Crystal	Space group	Theory	Calculated band-gap energy [eV]	observed
wurtzite GaAs	P63mc	HSE06@PBE	1.24	GaAs (F-43m): band gap 1.42 eV (300 K, bulk)